Computed values

When the Sr-Ni compound Sr4Ni (Pm-3m) is calculated with DFT-r2SCAN, the plasma frequency is 2.97 eV, the rms Fermi velocity is 4.47 ×10⁵ m/s and the resistivity times mean free path is 26.8 ×10⁻¹⁶ Ω m².

We ran r²SCAN+U+rVV10 on (NH4)2Co(H2P2O7)2·2H2O (P-1) and found that its other spins edge below the valence band top is 0.45 eV and its other spins edge above the conduction band bottom is 0.82 eV.